First-principles data

| crystal | system | theory | remark | result |
|---|---|---|---|---|
| decomposition of adsorbed Mo((CH3)3CNH2)(NH) to adsorbed Mo(NH) and (CH3)3CNH2 on the (001) surface of β-Mo2N terminated by molybdenum and nitrogen | - | r2SCAN+rVV10//rev-vdW-DF2 | the same calculation in rev-vdW-DF2 missed its lab check; no saddle, and the path may rise further | E_max(proposed path) − E(adsorbed reactant) 0.38 eV |
| TiN (100), bare | reaction [C4H9O3P]H* + RuCp2 → [C4H9O3P]Ru(C5H5)* + CpH (RuCp2 = bis(cyclopentadienyl)ruthenium) at a full inhibitor layer of butylphosphonic acid (bound by BuPO3H2 → PC4H10O3* + ½ H2; 5.6 per nm²), less one molecule per cell,, cell footprint 1.78 nm², gas pressure set to 10 Pa | transition-state theory on optB88-vdW//r2SCAN+rVV10 | not checked against measurements; with estimated vibrations | log10 of the net turnover frequency in s⁻¹ at 150 °C, neglecting competing reactions -22.7; log10 of the net turnover frequency in s⁻¹ at 250 °C, neglecting competing reactions -18.3; log10 of the net turnover frequency in s⁻¹ at 350 °C, neglecting competing reactions -15.3 |